compound & symmetry & method & real part of the dielectric function at 633 nm & Im(ε) at 633 nm \\
\hline
SrNiAuSn2 & P4/nmm & r2SCAN & -8.8 & 15 \\
Ba3Pd8Au & R3m & r2SCAN & 6.6 & 18 \\
NSiTa3 & Cmcm, no. 63 & r2SCAN & -1.1 & 22 \\
vanadium diselenide (VSe2) & P6_3/mmc, no. 194 & r2SCAN+rVV10 & 3.8 & 13 \\
NbRh3Zn2 & Cmmm & r2SCAN & 12 & 19 \\
AlAu2La & R-3m, no. 166 & r2SCAN & -3.5 & 7.6 \\
AsPd6Zn & P4/mmm, no. 123 & r2SCAN & -6.7 & 34 \\
AlAu2Sc2 & P4/mbm, no. 127 & r2SCAN & -3.4 & 16 \\